compound	theory	energy relative to the starting structure [eV]
Si: the Si(001) surface with 6 F added, structure 2e3b1e	PBEsol	-0.49